Task: estimate the DFT-r2SCAN result for K2NaP [Fm-3m, cubic] (remark: doubtful).
Answer: hole effective mass (harmonic mean over directions) 2.960 m₀

Task: estimate the vdW-DF2 result for Sn2CaSrS4 [P2/m, monoclinic].
Answer: hole effective mass (harmonic mean over directions) 0.361 m₀

Task: estimate the MVS result for K2MgCaI6 [Pm, monoclinic] (remark: doubtful).
Answer: hole effective mass (harmonic mean over directions) 1.329 m₀

Task: estimate the DFT-r2SCAN result for MgBaTe2 [R-3m, rhombohedral].
Answer: hole effective mass (harmonic mean over directions) 0.344 m₀

Q: What does r2SCAN+D4 give for BaAlGaSe4 [Ama2]?
A: The hole effective mass (harmonic mean over directions) is 0.732 m₀.

Task: estimate the DFT-r2SCAN result for AlB7P8 [P3m1, trigonal].
Answer: hole effective mass (harmonic mean over directions) 0.350 m₀, frequency of the highest optical mode at Γ in the computed cell 775.2 cm-1 and mixing enthalpy with respect to P63mc BP and P63mc AlP 151.9 meV per atom

Q: What does DFT-r2SCAN give for HgCd2Be2Se5 [R3m, rhombohedral]?
A: The hole effective mass (harmonic mean over directions) is 0.268 m₀.

Q: What does DFT-PBEsol give for ZrGeO4 (zirconium orthogermanate) [I41/amd, tetragonal]?
A: The hole effective mass (harmonic mean over directions) is 2.344 m₀, the modulus of rigidity (Hill average) is 84.41 GPa, the aggregate Young's modulus Y (VRH) is 222.7 GPa, the single-crystal elastic constant C11 is 354.7 GPa, the single-crystal elastic constant C12 is 79.61 GPa and the single-crystal elastic constant C13 is 142.4 GPa.

Task: estimate the DFT-HSE06 result for CuKS [Pnma, orthorhombic] (remark: doubtful).
Answer: hole effective mass (harmonic mean over directions) 1.124 m₀

Task: estimate the r2SCAN+SOC result for In3LiSb2Te2 [P-4m2, tetragonal].
Answer: hole effective mass (harmonic mean over directions) 0.107 m₀

Q: What does DFT (LDA) give for InAl4P3Se3 [Pmm2, orthorhombic]?
A: The hole effective mass (harmonic mean over directions) is 0.866 m₀.

Task: estimate the DFT-r2SCAN result for CaMg5P4 [P-3m1].
Answer: hole effective mass (harmonic mean over directions) 0.361 m₀

Task: estimate the rVV10 result for Bi2S2BrI [Pmm2, orthorhombic] (remark: doubtful: it relaxed to a cell whose proportions differ from the given one's by over 8%).
Answer: hole effective mass (harmonic mean over directions) 0.496 m₀

Q: What does r2SCAN+D3(BJ)-ATM give for Nb2Cd3O8 [C2/m, monoclinic]?
A: The hole effective mass (harmonic mean over directions) is 2.034 m₀.

Q: What does DFT-r2SCAN give for Pb3SnSe3Te [R3m, rhombohedral] (remark: doubtful)?
A: The hole effective mass (harmonic mean over directions) is 0.641 m₀.

Q: What does mBEEF give for CdZnRb2OSe2 [Cm, monoclinic]?
A: The hole effective mass (harmonic mean over directions) is 0.789 m₀.

Task: estimate the TASK result for ZnBeS2 [P3m1, trigonal].
Answer: hole effective mass (harmonic mean over directions) 0.625 m₀

Q: What does mTASK give for ZnHgMgSe3 [P3m1, trigonal]?
A: The hole effective mass (harmonic mean over directions) is 0.356 m₀.

Task: estimate the DFT (LDA) result for Sc3BiS2Te4 [R3m, rhombohedral].
Answer: hole effective mass (harmonic mean over directions) 0.256 m₀

Task: estimate the DFT-r2SCAN result for Ca2LaTaO6 [C2/m].
Answer: hole effective mass (harmonic mean over directions) 2.346 m₀

Task: estimate the DFT-r2SCAN result for Ca4PbTeSe4 [I4/m].
Answer: hole effective mass (harmonic mean over directions) 0.197 m₀

Task: estimate the DFT-PBEsol result for Sr3As2 (tristrontium diarsenide) [P-3m1, trigonal].
Answer: hole effective mass (harmonic mean over directions) 0.253 m₀, modulus of rigidity (Hill average) 17.29 GPa, aggregate Young's modulus Y (VRH) 44.69 GPa, single-crystal elastic constant C11 67.58 GPa and single-crystal elastic constant C12 30.91 GPa

Task: estimate the DFT-r2SCAN result for B6NP5 [P3m1, trigonal].
Answer: hole effective mass (harmonic mean over directions) 0.336 m₀

Task: estimate the DFT-r2SCAN result for CuAl4GaO8 [R3m] (remark: doubtful: two programs disagree under PBEsol).
Answer: hole effective mass (harmonic mean over directions) 6.738 m₀